Computed values

When gas-phase HfH2Cl fragmenting into HfH2 and atomic chlorine is calculated with ωB97M-V//ωB97X-D3(BJ) (remark: not checked against measurements; spin-contaminated), the bond dissociation energy (BDE) at 0 K is 5.40 eV.
We ran r²SCAN-D4//ωB97X-D3(BJ) on the gas-phase dissociation MoCl2(PMe3)2 → MoCl(PMe3)2 + Cl (remark: not checked against measurements; a ground state's spin is unsure) and found that its bond dissociation energy (BDE) at 0 K is 4.59 eV.
When the gas-phase dissociation ZnMe(OSiH3) → Zn(OSiH3) + CH3 is calculated with B2GP-PLYP-D3(BJ)//ωB97X-D3(BJ) (remark: not checked against measurements), the bond dissociation energy (BDE) at 0 K is 3.21 eV.
We ran B2GP-PLYP-D3(BJ)//ωB97X-D3(BJ) on gas-phase AlCl2(NSi2H6) fragmenting into AlCl(NSi2H6) and atomic chlorine (remark: not checked against measurements) and found that its bond dissociation energy (BDE) at 0 K is 4.99 eV.
We ran ωB97M-V//ωB97X-D3(BJ) on the gas-phase dissociation InMe(AsH3) → InMe + AsH3 (remark: not checked against measurements) and found that its bond dissociation energy (BDE) at 0 K is 0.11 eV.
We ran r²SCAN-D4//ωB97X-D3(BJ) on ZrCl(OH) → ZrCl + OH (gas phase) (remark: not checked against measurements; a ground state's spin is unsure) and found that its bond dissociation energy (BDE) at 0 K is 5.51 eV.
We ran B2GP-PLYP-D3(BJ)//ωB97X-D3(BJ) on the gas-phase dissociation Zn(nPr) → Zn + nPr (remark: not checked against measurements) and found that its bond dissociation energy (BDE) at 0 K is 0.47 eV.
We ran PBE0-D3(BJ)//ωB97X-D3(BJ) on the gas-phase dissociation MoMe(CO)2 → MoMe(CO) + CO (remark: not checked against measurements) and found that its bond dissociation energy (BDE) at 0 K is 1.86 eV.